Computed values

Calculations on intermetallic V2Ru3Zn in P4/mmm (ε = -2.4% along [001], all other strain components zero) with hybrid DFT (HSE06) (remark: doubtful: the k-mesh, or the interpolation on it, may be too coarse) yield a mean density of states in a window of roughly ±0.2 eV centred on EF of 0.351 states/eV per atom.
Calculations on mercury oxide (HgO) in R3m with DFT (PBEsol) yield a mean density of states in a window of roughly ±0.2 eV centred on EF of 0.089 states/eV per atom.
Calculations on YCu4Ag in F-43m with HISS yield a mean density of states in a window of roughly ±0.2 eV centred on EF of 0.483 states/eV per atom.
Calculations on intermetallic Nb5Ag in Cmmm (uniaxially strained by +3% along [100]) with WC yield a mean density of states in a window of roughly ±0.2 eV centred on EF of 0.963 states/eV per atom.
Calculations on intermetallic W4Nb3 in R-3m (lattice parameters set to Ta4Nb3 values) with DFT (PBEsol) yield a mean density of states in a window of roughly ±0.2 eV centred on EF of 0.540 states/eV per atom.
Calculations on famatinite Cu3SbS4 in I-42m with optB88-vdW yield a mean density of states in a window of roughly ±0.2 eV centred on EF of 0.358 states/eV per atom.
With SG4, we obtain for intermetallic CaMgZn2In in I-4m2 a mean density of states in a window of roughly ±0.2 eV centred on EF of 0.479 states/eV per atom.
With hybrid DFT (HSE06), we obtain for intermetallic Ca6PtAg in Amm2 (uniaxially strained by +2.25% along [010]) a mean density of states in a window of roughly ±0.2 eV centred on EF of 0.597 states/eV per atom, a total energy per atom referenced to zero strain of 1.091 meV/atom and a uniaxial stress (+ tensile, − compressive) of 0.502 GPa.
With DFT (PBEsol), we obtain for Mg2Pt5Cu in I4/mmm a mean density of states in a window of roughly ±0.2 eV centred on EF of 0.592 states/eV per atom, an isotropic shear modulus μ (Hill approximation) of 87.00 GPa, a Young's modulus (Voigt–Reuss–Hill average) of 227.4 GPa, an elastic constant C11 of 346.3 GPa, an elastic constant C12 of 95.38 GPa and an elastic constant C13 of 158.2 GPa.
With r2SCAN+SOC, we obtain for intermetallic Pt4AgTiCu4 in Pmmm ((100) in-plane biaxial strain of -4.5%) a mean density of states in a window of roughly ±0.2 eV centred on EF of 0.374 states/eV per atom, a total energy per atom referenced to zero strain of 38.91 meV/atom and an average in-plane stress (σxx + σyy)/2 (tensile > 0) of -9.669 GPa.
With vdW-DF-cx, we obtain for Hf2TaSe4Te2 in P3m1 a mean density of states in a window of roughly ±0.2 eV centred on EF of 0.377 states/eV per atom.
Calculations on Mg6AgZn in I4/mmm with DFT (PBEsol) yield a mean density of states in a window of roughly ±0.2 eV centred on EF of 0.370 states/eV per atom, an isotropic shear modulus μ (Hill approximation) of 15.91 GPa, a Young's modulus (Voigt–Reuss–Hill average) of 42.69 GPa, an elastic constant C11 of 86.51 GPa, an elastic constant C12 of 12.04 GPa and an elastic constant C13 of 43.05 GPa.
Calculations on Mn2C in Pnnm with rMS-RPBEl yield a mean density of states in a window of roughly ±0.2 eV centred on EF of 0.485 states/eV per atom, a spin polarization near EF of -13.77 % and a largest local magnetic moment (spin contribution) of 2.638 μB.
Calculations on Hf3VC4 in I4/mmm (on the lattice of Hf3TaC4) with r2SCAN+SOC yield a mean density of states in a window of roughly ±0.2 eV centred on EF of 0.354 states/eV per atom.
Calculations on intermetallic V2Sn in I4/mmm with DFT (r2SCAN) yield a mean density of states in a window of roughly ±0.2 eV centred on EF of 0.636 states/eV per atom, a mean Fermi velocity ⟨vF⟩ of 3.391 10⁵ m/s, an intraband plasma frequency ωp (isotropic average) of 3.887 eV, a Drude ħω_p (ab-plane component) of 3.851 eV, a Drude plasma energy ħω_p along the c axis of 3.959 eV and a direction-averaged ρλ of 13.07 10⁻¹⁶ Ω m².
Calculations on lead cadmium tin telluride (PbCdSnTe3) in P3m1 with DFT (PBEsol) yield a mean density of states in a window of roughly ±0.2 eV centred on EF of 0.098 states/eV per atom, an isotropic shear modulus μ (Hill approximation) of 19.71 GPa, a Young's modulus (Voigt–Reuss–Hill average) of 52.13 GPa, an elastic constant C11 of 75.32 GPa, an elastic constant C12 of 32.61 GPa and an elastic constant C13 of 39.69 GPa.
Calculations on potassium barium vanadium oxide (KBaV2O6) in Fm-3m (lattice parameters set to KBaTa2O6 values) with GAM yield a mean density of states in a window of roughly ±0.2 eV centred on EF of 0.234 states/eV per atom, a spin polarization near EF of 96.04 % and a largest local magnetic moment (spin contribution) of 0.804 μB.
With WC, we obtain for intermetallic ZrTiAu in I4mm a mean density of states in a window of roughly ±0.2 eV centred on EF of 0.633 states/eV per atom and a mean Fermi velocity ⟨vF⟩ of 3.183 10⁵ m/s.
With DFT (r2SCAN), we obtain for intermetallic VIr in P4/mmm (lattice parameters set to VNi values) a mean density of states in a window of roughly ±0.2 eV centred on EF of 0.875 states/eV per atom and a mean Fermi velocity ⟨vF⟩ of 5.993 10⁵ m/s.
With r2SCAN+SOC, we obtain for TaTiC2 in Pmmn a mean density of states in a window of roughly ±0.2 eV centred on EF of 0.268 states/eV per atom.
Calculations on Zr2Fe2Al in Immm (-3% uniaxial strain along [100]) with revTPSS yield a mean density of states in a window of roughly ±0.2 eV centred on EF of 0.757 states/eV per atom.
With hybrid DFT (HSE06), we obtain for intermetallic HfNiRhIn in F-43m (lattice parameters set to HfRuRhIn values) a mean density of states in a window of roughly ±0.2 eV centred on EF of 0.555 states/eV per atom, a spin polarization near EF of -17.23 % and a largest local magnetic moment (spin contribution) of 0.255 μB.
Calculations on titanium selenide (Ti2Se) in P63/mmc (-3.6% biaxial strain in (0001), no Poisson relaxation) with WC yield a mean density of states in a window of roughly ±0.2 eV centred on EF of 0.532 states/eV per atom.
With SCAN+rVV10, we obtain for La2NiCu in Amm2 a mean density of states in a window of roughly ±0.2 eV centred on EF of 0.896 states/eV per atom and a mean Fermi velocity ⟨vF⟩ of 3.433 10⁵ m/s.
With r2SCAN+D3(BJ), we obtain for yttrium indium sulfide (Y2In2S) in R-3m a mean density of states in a window of roughly ±0.2 eV centred on EF of 0.572 states/eV per atom.
With DFT (PBEsol), we obtain for Sc4PSe3 in Pm-3m ((111) in-plane biaxial strain of -2%) (remark: doubtful) a mean density of states in a window of roughly ±0.2 eV centred on EF of 0.443 states/eV per atom.
With mBEEF, we obtain for ordered Sn0.5Si0.125Ge0.375 in Pmm2 (sheared by +4.5% between the [001] and [100] axes) a mean density of states in a window of roughly ±0.2 eV centred on EF of 0.074 states/eV per atom.
Calculations on yttrium nickel boride (YNi2B2) in C2/c with r2SCAN+rVV10 yield a mean density of states in a window of roughly ±0.2 eV centred on EF of 0.433 states/eV per atom.
Calculations on molybdenum vanadium silicide (MoVSi) in P4/nmm with PBEsol+SOC yield a mean density of states in a window of roughly ±0.2 eV centred on EF of 0.679 states/eV per atom.
With DFT-LDA, we obtain for intermetallic Zr3Ir2CuAl3 in P-62m a mean density of states in a window of roughly ±0.2 eV centred on EF of 0.368 states/eV per atom.
Calculations on Cd5Cu in Pmmm (on the lattice of Ag5Cu) with DFT (r2SCAN) yield a mean density of states in a window of roughly ±0.2 eV centred on EF of 0.282 states/eV per atom, an intraband plasma frequency ωp (isotropic average) of 9.055 eV and a direction-averaged ρλ of 8.586 10⁻¹⁶ Ω m².
Calculations on Ta2PtCu3 in R-3m (on the lattice of Ta2PtAl3) with r2SCAN+SOC yield a mean density of states in a window of roughly ±0.2 eV centred on EF of 0.916 states/eV per atom.